compound  system  functional  remark  result
InGaZnO₄ with an amorphous structure  O atom (bonded to 3 In and 1 Ga; 3.56 Å from the defect) at an O vacancy with one H 2.6 Å away (charge -1; as H on metal; the missing O was bonded to 1 In, 1 Ga and 1 Zn; the metals nearest to the vacant site are In at 1.5 Å, Ga at 1.6 Å, Ga at 2.6 Å, Ga at 3.5 Å and Ga at 3.6 Å)  HSE06 on r²SCAN geometries  such values missed their lab check; a learned potential made the glass; the structure isn't a minimum in HSE06; metals trap two of the electrons, and in HSE06 such forms are almost never as stable as charge +1  oxygen-17 quadrupolar coupling C_Q -2.39 MHz
amorphous In-Ga oxide (In:Ga = 2:1)  O atom (bonded to 2 In and 2 Ga; 2.93 Å from the defect) at an O vacancy holding one H (charge +1; as H on metal; the missing O was bonded to 4 In; nearest metals In at 2.2 Å, In at 2.2 Å, In at 2.5 Å, In at 2.6 Å and Ga at 3.6 Å)  LAK on r²SCAN geometries  such values missed their lab check; a learned potential made the glass  oxygen-17 quadrupolar coupling C_Q 3.09 MHz
amorphous indium gallium zinc oxide with an atomic ratio of In:Ga:Zn = 1:4:1  O atom (bonded to 2 Ga and 1 Zn; 3.80 Å from the defect) at interstitial H (charge -1; as a hydroxyl; nearest metals Zn at 2.4 Å, Ga at 2.5 Å, In at 2.6 Å, Zn at 2.7 Å and Zn at 2.7 Å)  DFT (r2SCAN)  such values missed their lab check; a learned potential made the glass; it may ionize in a larger cell; metals trap two of the electrons, and in HSE06 such forms are almost never as stable as charge +1  oxygen-17 quadrupolar coupling C_Q 4.49 MHz; EFG asymmetry parameter η 0.63
amorphous In-Ga oxide (In:Ga = 1:2)  O atom (bonded to 3 Ga at 1.81 to 2.10 Å), defect-free, quenched sample 7  r²SCAN with semicore states  such values missed their lab check; a learned potential made the glass  oxygen-17 quadrupolar coupling C_Q 5.61 MHz
amorphous Ga-Zn oxide (Ga:Zn = 2:1)  O atom (bonded to 2 Ga and 1 Zn at 1.79 to 1.97 Å), defect-free, quenched sample 7  LAK on r²SCAN geometries  such values missed their lab check; a learned potential made the glass; the sign means little, as η is near 1  oxygen-17 quadrupolar coupling C_Q 4.83 MHz
non-crystalline Ga-Zn oxide of metal composition Ga:Zn = 5:1  O atom (bonded to 3 Ga at 1.82 to 1.98 Å) (the lower in coupling of 2 such), undefected host, quenched structure no. 6  LAK on r²SCAN geometries  such values missed their lab check; a learned potential made the glass  oxygen-17 quadrupolar coupling C_Q 4.87 MHz
non-crystalline In-Zn oxide of metal composition In:Zn = 5:1  O atom (bonded to 4 In; 2.75 Å from the defect) at interstitial H (charge -1; as a hydroxyl; nearest metals In at 2.4 Å, Zn at 2.5 Å, In at 2.7 Å, In at 2.9 Å and In at 2.9 Å)  DFT (r2SCAN)  such values missed their lab check; a learned potential made the glass; it may ionize in a larger cell; metals trap two of the electrons, and in HSE06 such forms are almost never as stable as charge +1  oxygen-17 quadrupolar coupling C_Q -1.57 MHz; EFG asymmetry parameter η 0.54